First-principles data

amorphous ZnSnO3, reaction Sn-O + H2 → Sn-H + H-O of one molecule with one Sn-O bond, at one 2 Å bond picked as typical, with the attacked Sn bonded to 5 O, and the leaving O to 2 Sn and 1 Zn at angles of 126° and 132° to the bond; r²SCAN+rVV10 (remark: a learned potential made the glass); computed band gap at Γ of the host cell before the molecule is added 1.22 eV; computed Γ-point band gap of the supercell in the pre-reaction complex 1.31 eV
4H-carborundum [No. 186], complex of a B substitutional on C and an As substitutional on Si (BC–AsSi), on the quasi-cubic site of C and the quasi-cubic site of Si, net spin 1 μB at charge +1 and 0 μB at charge 0; HSE06; mass-weighted displacement ΔQ between charge states +1 and 0 0.75 amu^½ Å; ΔR_max between charge states +1 and 0 0.06 Å
one W atom adsorbed on the Ir(111) slab with an applied equibiaxial tensile strain of 3%; transition-state theory on RPBE with r²SCAN+rVV10's prefactor (remark: not checked against measurements); k_hop per path along the easiest direction (T = 25 °C) 14 s⁻¹; k_hop per path along the easiest direction (T = 100 °C) 2600 s⁻¹; k_hop per path along the easiest direction (T = 250 °C) 1e+06 s⁻¹; k_hop per path along the easiest direction (T = 400 °C) 2.8e+07 s⁻¹
polar orthorhombic Hf0.5Zr0.5O2 (space group 29) with cation-site Lu at 6.25% and compensating O vacancies on 1.56% of the O sublattice, uniform switching through the tetragonal structure, (111) film, ε_biax = 0%, one quasirandom Hf15Zr15Lu2O63 cell; r²SCAN+rVV10 (remark: not checked against measurements; probably an upper bound); energy barrier for polarization reversal 47.7 meV per formula unit
individual Ge atom on the (100) surface of Rh; transition-state theory on PBEsol with r²SCAN+rVV10's prefactor (remark: the same calculation in r2SCAN+rVV10 missed its lab check on barriers); k_hop per path along the easiest direction (T = 25 °C) 5.8e-05 s⁻¹; k_hop per path along the easiest direction (T = 100 °C) 0.14 s⁻¹; k_hop per path along the easiest direction (T = 250 °C) 1100 s⁻¹; k_hop per path along the easiest direction (T = 400 °C) 150000 s⁻¹
hexagonal Ta5N6 [No. 193], Ni substitutional on Ta (NiTa), most favorable crystallographically distinct site; r²SCAN; q_Bader(Ni) 1.07 e; μ(Ni) 1.40 μB; relaxation volume -2.1 Å3; shortest Ni-N interatomic distance 2.13 Å
CoCl adsorbed on Si-terminated CoSi2(111) precovered with 5.4 CH3 per nm², 1.12 nm² cell; rev-vdW-DF2 (remark: the surface itself rearranges); Bader net charge Q_ads -0.83 e; adsorption-induced work function change 0.24 eV; top harmonic vibrational frequency of the adsorbed species 278 cm⁻¹
ZnO (zinc monoxide), Pb substitutional on Zn (PbZn), charge +1, spin 1/2, about C3v symmetry, nucleus: Zn with 4 O at 1.95 to 2.00 Å, 3.32 Å from the atom with the most spin, mean of 3 alike; r²SCAN on HSE06 geometries (remark: the isotropic part lacks core polarization); ⁶⁷Zn Fermi contact parameter a -2.75 MHz; ⁶⁷Zn anisotropic hyperfine constant b (A∥ = a + 2b) 0.28 MHz
clean monoclinic HfO2(-111), reaction InMe3 → InMe2* + Me* (dissociative adsorption), A_cell = 1.31 nm²; r²SCAN+rVV10 (remark: not checked against measurements); ΔE_ads of the pre-reaction complex (negative when bound) -1.59 eV; E_rxn of the product vs. separated reactants -1.40 eV
rutile GeO2, clean (110) surface, ordered monolayer of the sulfonic acid C6H6O3S (R-SO3H → RSO3* + H*, R = phenyl, H* on a surface anion), molecules packed at 3.74 per nm², 2 to a cell; rev-vdW-DF2 (remark: sensitive to the slab's thickness); average number of bonds anchoring the adsorbate to the surface 1.5 per molecule; average O(molecule)–Ge(surface) bond distance 2.00 Å
cubic Mo (molybdenum) [No. 229], Mo-site Re at an edge dislocation with b ∥ ⟨100⟩, b = ⟨100⟩, line direction ⟨011⟩, slip plane (011), defect spacing of 8.9 Å along the line; PBEsol; dNN(Re) in the bulk 2.71 Å; net charge on the rhenium atom from Löwdin population analysis, in the bulk 0.18 e
tetragonal HfSiO4 (hafnium(IV) silicate) [No. 141], complex of a Hf vacancy and a P substitutional on Si (VHf–PSi), most stable geometry for each charge state; r²SCAN (remark: not checked against measurements); lowest principal value of the elastic dipole tensor for q = -1, EF = E_VBM (positive = expansive) -1.9 eV; middle principal elastic dipole moment at charge -1, Fermi level at VBM (sign convention: positive expands the crystal) 5.9 eV; P_max(q = -1, EF = E_VBM), largest eigenvalue of the elastic dipole tensor (positive = expansion) 10.8 eV
product complex for the gas-phase ligand-exchange reaction PtH(CH3)(CO)2 + AlH3 → PtH2(CO)2 + AlH2(CH3), singlet state; ωB97X-D3(BJ); Al–C distance (bond formed in the reaction) 1.95 Å; bond order (Mayer) of the Al–C bond formed on going from reactants to products 1.10
reaction [Cr(H3SiO4)(H2O)5]²⁺ + H3SiO4⁻ ⇌ [Cr(H3SiO4)2(H2O)4]⁺ + H2O in aqueous solution, ligand, in any protonation state: silicate; ωB97M-V/SMD//B3LYP-D4 with no outer waters (remark: this method missed its lab check; the method's mean absolute error on like measurements is 9.3 log units); log stability constant (log₁₀ K) at 25 °C 18.1; ΔrG° at 25 °C -103.2 kJ/mol
NiSi2 [Fm-3m], Pt on Si's site; optB86b-vdW on r²SCAN geometries (remark: not checked against measurements; may not be converged with the cell's size); solution energy of Pt relative to bulk Pt and bulk Si -0.97 eV
Sc/W-codoped HfO2 in the antipolar Pbca phase, 6.25 cation% Sc and 3.12 cation% W, zero stress, one Hf29Sc2WO64 special quasirandom structure (SQS); HSE06 on r²SCAN+rVV10 geometries (remark: not checked against measurements); HOMO offset relative to the polar orthorhombic Pca2_1 phase, with levels aligned at the anions -0.13 eV; conduction band minimum relative to that of the polar Pca21 phase (aligned at the anions) -0.09 eV
reaction IrCl(CO)3* + Si* → Ir(CO)3* + SiCl* on Si-terminated IrSi(011) (axes b < a < c) precovered with 7.6 Si per nm², slab cell with a surface area of 1.57 nm²; rev-vdW-DF2 (remark: this method missed its lab check on clean surfaces' barriers; an adsorbed state may be short-lived; it may split as it lands; the path may rise further; only an estimate, as no saddle converged); activation barrier with respect to the separately adsorbed reactants 0.78 eV
transition state of the gas-phase oxidative addition MoHCp(CO)2 + SiH2Cl2 → MoH(SiH2Cl)CpCl(CO)2, reaction path with 2S+1 = 1; ωB97X-D3(BJ); absolute frequency of the imaginary mode 47 cm⁻¹; H–Si bond length (additional bond between the reactants) 1.75 Å; Mayer bond index of the additional H–Si bond joining the two reactants 0.36; Hirshfeld partial charge summed over the first reactant's atoms 0.09 e
reaction Al(CH3CH(CH2)CH3)3Cl* + Cu* → Al(CH3CH(CH2)CH3)2Cl* + Cu(CH3CH(CH2)CH3)* on Al/Cu-terminated η2-CuAl(001) (axes b < c < a); RPBE//rev-vdW-DF2 (remark: this method puts whole depositions too far uphill); reaction energy for separately adsorbed reactants and products -0.64 eV
CH2CCHC* → CHCCHC* + H*, Al/Cu-terminated θ-CuAl2(101); optB88-vdW//rev-vdW-DF2 (remark: the same calculation in rev-vdW-DF2 missed its lab check; the surface itself rearranges); activation energy from the adsorbed reactant 1.57 eV
α-aluminum(III) oxide, W in an interstitial position (W_{i}), charge +2, spin 1, about S6 symmetry, nucleus: Al with 6 O at 1.78 to 2.18 Å, 2.31 Å from the atom with the most spin, mean of 2 alike; HSE06; ²⁷Al nuclear quadrupole coupling constant (NQCC) -9.05 MHz; asymmetry parameter η 0.00; spin density integrated over the atom's Voronoi cell 0.004 electrons; site-projected net spin of s character (PAW sphere) -0.005 electrons; integrated p spin density inside the atomic PAW sphere -0.004 electrons; integrated d spin density inside the atomic PAW sphere 0.002 electrons
gas-phase protolysis NiCp(NO) + CH3OH → Ni(CH3O)(NO) + CpH; ωB97M-V//ωB97X-D3(BJ) (remark: this method missed its lab check on transition metals' reaction enthalpies; spin-contaminated); ΔHr(T = 298 K) 117.1 kJ/mol; ΔrG(100 °C, 1 bar) 103.1 kJ/mol; ΔrG(200 °C, 1 bar) 99.7 kJ/mol; ΔrG(300 °C, 1 bar) 96.4 kJ/mol; ΔrG(400 °C, 1 bar) 93.2 kJ/mol
dimerized Si0.5Ge0.5(100) (2×1) precovered with one H per dimer atom and loaded with an additional 4.9 HF per nm², recoil ejection of SiF3 from the surface, whole SiF3 group kicked along the outward surface normal, 1 Si–Ge bond to the surface, group's Si atom 1.44 Å below the topmost atom, 1.22 nm² cell, 0 K; HSE06 on r²SCAN geometries (remark: not checked against measurements); rigid separation energy of neutral SiF3 from the surface (no atoms relaxed) 3.19 eV
oxidation of the Si–Ge bond in the SiGe cluster model Si(OH)3-Ge(SiH3)3 by H2O2 in aqueous solution, microsolvated by 3 additional H2O, c(etchant) = 1 mol/L, oxidation in multiple steps; ωB97M-V/SMD//B3LYP-D4 (remark: this method missed its lab check; in ωB97M-V/SMD it lies below a neighboring minimum, so is no barrier from that side); relative Gibbs energy of TS1 (Si-O bond forming and H transfer, 25 °C, separated reactants taken as zero) 68.6 kJ/mol
zinc blende ZnO co-doped with 16.7% Li and 16.7% In on the cation sites, zero stress, one Zn32Li8In8O48 special quasirandom structure (SQS); r²SCAN+rVV10 (remark: not checked against measurements); ΔE relative to wurtzite 8.9 meV per formula unit
amorphous In-Ga-Zn oxide (In:Ga:Zn = 2:1:2), O atom (bonded to 3 In and 1 Zn; 3.03 Å from the defect) at interstitial H (charge -1; as a hydroxyl; nearest metals Zn at 2.6 Å, Zn at 2.7 Å, In at 2.7 Å, Ga at 3.0 Å and Zn at 3.2 Å); r²SCAN (remark: such values missed their lab check; a learned potential made the glass; it may ionize in a larger cell; metals trap two of the electrons, and in HSE06 such forms are almost never as stable as charge +1; includes a lasting rearrangement of the glass); C_Q(¹⁷O) 4.37 MHz; electric field gradient asymmetry parameter 0.60
RhCl(CO)2(ads) on (Al,Rh)-terminated RhAl(110) with preadsorbed Al (15.8 nm⁻²), slab cell with a surface area of 1.01 nm²; rev-vdW-DF2 (remark: this method missed its lab check on clean surfaces; the surface itself rearranges; a bond is so stretched that an adsorbate may be little more than its pieces; an adsorbed state may be short-lived; it may split as it lands); adsorption energy E_ads (negative = bound) -3.68 eV
amorphous In-Ga-Zn-O (In:Ga:Zn = 10:1:1), In atom (neighbours O at 2.06, 2.10, 2.12, 2.15, 2.21 and 2.55 Å; nearest metal Zn at 2.92 Å; 7.58 Å from the defect) at an O vacancy holding one H (charge 0; as H on metal; the missing O was bonded to 3 In and 1 Ga; nearest metals Ga at 1.8 Å, In at 2.3 Å, In at 2.5 Å, In at 2.8 Å and In at 3.5 Å); r²SCAN (remark: a learned potential made the glass; it may ionize in a larger cell; this form is never the stable one in HSE06); spin-up minus spin-down s-electron count in the atomic PAW sphere 0.002 electrons; p component of the local spin magnetization in the PAW sphere 0.000 electrons; on-site d spin population (PAW sphere) 0.000 electrons
amorphous GaZnO_x (Ga/Zn = 1/5), Zn atom (bonded to 5 O at 1.97 to 2.44 Å), non-defective cell, melt-quench realization 7; HSE06 on r²SCAN geometries (remark: such values missed their lab check; a learned potential made the glass); ⁶⁷Zn quadrupole coupling constant (C_Q) 6.1 MHz
GaAs (gallium monoarsenide), complex of a Ga-on-As antisite and an As-on-Ga antisite (GaAs–AsGa), charge -1, spin 1/2, about C3v symmetry, nucleus: As with 1 Ga at 2.49 Å and 3 As at 2.52 to 2.53 Å, part of the defect, 2.52 Å from the atom with the most spin; r²SCAN on HSE06 geometries (remark: this charge is never the stable one); quadrupole coupling constant e²qQ/h of ⁷⁵As -174 MHz; spin density integrated over the atom's Voronoi cell 0.148 electrons
α-cristobalite SiO2(101) with a surface Cl concentration of 4.9 × 10¹⁴ atoms/cm², etch step (*O)3SiCl + HF(g) → (*O)2SiClF + *OH (HF breaking the Si-O back bond), A_cell = 1.63 nm²; r²SCAN+rVV10; ZPE correction to the activation energy from the adsorbed state -0.05 eV; zero-point vibrational energy (ZPVE) contribution to the transition state energy relative to isolated reactants 0.01 eV; change in zero-point energy upon adsorption, before reaction 0.06 eV; ZPE correction to ΔE_rxn (product relative to separated reactants) 0.10 eV
hydrogen-passivated Si(100)-2×1 surface with one H bonded to each dimer Si atom, reaction Si-H* + Cu(hfac)(vtms) → Si-Cu(vtms)* + Hhfac (ligand exchange on a hydrogen-ended surface; vtms = vinyltrimethylsilane), A_cell = 1.18 nm²; r²SCAN+rVV10 (remark: not checked against measurements); ΔE_ads of the pre-reaction complex (negative when bound) -0.81 eV; E_rxn (non-interacting reactants to non-interacting products) 0.81 eV; E(separated products) − E(separated reactants) at the best site found 0.73 eV; ΔE_rxn from separated reactants to products still adsorbed on the surface 0.06 eV; gaseous product desorption energy 0.75 eV